Simulation summary

We ran harmonic transition-state theory on optB88-vdW//rev-vdW-DF2 on the reaction Mo(cyclo[CCHCHCHCH])(CO)2(NO)* → Mo(CO)2(NO)* + cyclo[CCHCHCHCH]* on Mo(111) (remark: the same calculation in rev-vdW-DF2 missed its lab check on barriers; the barrier may be far too high, as the path may not begin at the reactant's lowest pose; no saddle was found on the path) and found that its log₁₀ of the forward rate constant k_f (s⁻¹) at 200 °C is 10.4, its log₁₀ of the forward rate constant k_f (s⁻¹) at 300 °C is 11.2, its log₁₀ of the forward rate constant k_f (s⁻¹) at 400 °C is 11.8 and its base-10 logarithm of the per-site reverse rate constant in s⁻¹ at 300 °C and unit coverages is 4.4.